crystal; space group; method; theoretical band gap [eV]
Mg2Zn3SeS4; I-4m2; DD-r²SCANH with spin-orbit coupling; 4.2
La5B4N9; Pbcm, orthorhombic; HSE06 hybrid DFT; 2.2